First-principles data

compound & case & theory & remark & result \\
\hline
amorphous indium-gallium-zinc-oxygen (14.3 at.% In, 14.3 at.% Ga, 14.3 at.% Zn and 57.1 at.% O) & H interstitial & HSE06 & this method missed its lab check; a learned potential made the glass & std. dev. over sites, vertical level vs. VBM, -1 → 0 0.60 eV \\
a-Nb$_{0.5}$La$_{0.27}$Al$_{0.23}$O$_{x}$ & - & r2SCAN+rVV10 & a learned potential made the glass & electronic dielectric constant 4.21; static relative permittivity 20.6 \\
a-La$_{0.53}$Te$_{0.47}$O$_{x}$ & - & r2SCAN+rVV10 & a learned potential made the glass & electronic dielectric constant 4.11; static relative permittivity 19.1 \\
a-Si$_{0.42}$Nb$_{0.32}$Ge$_{0.26}$O$_{x}$ & - & r2SCAN+rVV10 & a learned potential made the glass; the cells have voids & harmonic lattice specific heat C$_{V}$ at 500 K 0.689 J/g·K; harmonic lattice specific heat C$_{V}$ at 600 K 0.724 J/g·K \\
a-Se$_{0.61}$Ge$_{0.32}$As$_{0.07}$ & - & r2SCAN+rVV10 & a learned potential made the glass; this method failed its lab check; its conductivities tend to be low & diffuson thermal conductivity (Allen-Feldman) at 300 K 0.163 W/m·K; thermal diffusivity a (T = 300 K) 0.124 mm²/s \\
amorphous Co$_{0.65}$Nb$_{0.2}$Hf$_{0.1}$Si$_{0.05}$ alloy & - & r²SCAN & a learned potential made the glass & harmonic lattice specific heat C$_{V}$ at 100 K 0.194 J/g·K; harmonic lattice specific heat C$_{V}$ at 150 K 0.251 J/g·K; harmonic lattice specific heat C$_{V}$ at 200 K 0.280 J/g·K; harmonic lattice specific heat C$_{V}$ at 250 K 0.295 J/g·K; harmonic lattice specific heat C$_{V}$ at 300 K 0.304 J/g·K; harmonic lattice specific heat C$_{V}$ at 400 K 0.314 J/g·K \\
a-Ge$_{0.47}$Se$_{0.37}$S$_{0.16}$ & - & r2SCAN with HSE06's shift & a learned potential made the glass; this method failed a lab check: Tauc gap, between like materials & calculated Tauc gap 1.022 eV \\
amorphous zinc-tin-oxygen (20 at.% Zn, 20 at.% Sn and 60 at.% O) & B interstitial, site-averaged, E$_{F}$ at the VBM, referenced to α-rhombohedral B & r²SCAN & the same calculation in HSE06 failed its lab check; a learned potential made the glass; only 2 of 6 sites gave a value & defect formation energy (q = +2) -4.68 eV \\